formula & system & theory & remark & result \\
\hline
solid Zn(C12H28NP2Te2)2 (C12H28NP2Te2 has SMILES CC(C)P(=[Te])(N=P([Te-])(C(C)C)C(C)C)C(C)C) & P21/c molecular crystal with 4 formula units in the primitive unit cell & r2SCAN-D4//rev-vdW-DF2 & the same calculation in rev-vdW-DF2 missed its lab check on differences between like compounds & static sublimation energy (no vibrations) 197.5 kJ/mol; sublimation enthalpy at 298 K (estimated as the static energy minus 2RT) 192.6 kJ/mol; D4 dispersion part of the static sublimation energy 138.1 kJ/mol \\
solid C4H14B2Cl6N2Si2 (SMILES C[Si](C)(Cl)[NH+]1[B-](Cl)(Cl)[NH+]([Si](C)(C)Cl)[B-]1(Cl)Cl) & molecular crystal, space group Pbca, 4 formula units per primitive cell & rev-vdW-DF2 & this method missed its lab check on differences between like compounds; this functional's sublimation energies depend on the pseudopotentials & static sublimation energy (no vibrations) 122.7 kJ/mol; sublimation enthalpy at 298 K 119.1 kJ/mol; energy to separate the crystal into unrelaxed molecules 130.4 kJ/mol; energy change of a free molecule on relaxing from its shape in the crystal -7.7 kJ/mol \\
sublimation 1/2 Ga2(C7H16NO2)2(Me)4(s) → GaC9H22NO2(g) (C7H16NO2 has SMILES COCCNCC(C)(C)[O-]) & molecular crystal, space group P-1, Z = 2 in the primitive cell, hypothetical structure based on the Al analogue & r2SCAN+rVV10//rev-vdW-DF2 & the same calculation in rev-vdW-DF2 missed its lab check on differences between like compounds & static sublimation energy (no vibrations) 128.1 kJ/mol; sublimation enthalpy at 298 K (estimated as the static energy minus 2RT) 123.2 kJ/mol \\
solid W(C5H5)(allyl)(CO)2 & P21/c molecular crystal, 8 f.u. per primitive unit cell, hypothetical packing using the Cr analogue as template, disorder reduced to one ordered configuration & rev-vdW-DF2 & this method missed its lab check on differences between like compounds; this functional's sublimation energies depend on the pseudopotentials & static sublimation energy (no vibrations) 100.8 kJ/mol; sublimation enthalpy at 298 K (estimated as the static energy minus 2RT) 95.9 kJ/mol; energy to separate the crystal into unrelaxed molecules 104.1 kJ/mol; energy change of a free molecule on relaxing from its shape in the crystal -3.2 kJ/mol \\
process 2 CdI2(cr) → Cd2I4(g) & layer lattice, sp. gr. P3m1, primitive-cell Z = 10 & PBE0-D4//rev-vdW-DF2 & the same calculation in rev-vdW-DF2 missed its lab check on differences between like compounds & static sublimation energy (no vibrations) 236.8 kJ/mol; sublimation enthalpy at 298 K (estimated as the static energy minus 2RT) 231.9 kJ/mol \\
solid Mn(hmds)2(thf)2 & molecular crystal, space group P21/c, 4 formula units per primitive cell & PBE0-D4//rev-vdW-DF2 & the same calculation in rev-vdW-DF2 missed its lab check on differences between like compounds & static sublimation energy (no vibrations) 132.2 kJ/mol; sublimation enthalpy at 298 K (estimated as the static energy minus 2RT) 127.3 kJ/mol; D4 dispersion part of the static sublimation energy 147.1 kJ/mol \\
solid Zr(hmds)2(NMe2)Cl & P21/c molecular crystal with 8 formula units in the primitive unit cell & r2SCAN-D4//rev-vdW-DF2 & the same calculation in rev-vdW-DF2 missed its lab check on differences between like compounds & static sublimation energy (no vibrations) 114.8 kJ/mol; sublimation enthalpy at 298 K (estimated as the static energy minus 2RT) 109.9 kJ/mol; D4 dispersion part of the static sublimation energy 83.9 kJ/mol \\
solid Sr(C11H14F6NO3)2 (C11H14F6NO3 has SMILES CCOCCOCCN=C(C=C([O-])C(F)(F)F)C(F)(F)F) & hypothetical molecular crystal, packing as in the Ba analogue, space group P21, 4 formula units per primitive cell & r2SCAN+rVV10//rev-vdW-DF2 & the same calculation in rev-vdW-DF2 missed its lab check on differences between like compounds & static sublimation energy (no vibrations) 189.8 kJ/mol; sublimation enthalpy at 298 K (estimated as the static energy minus 2RT) 184.8 kJ/mol \\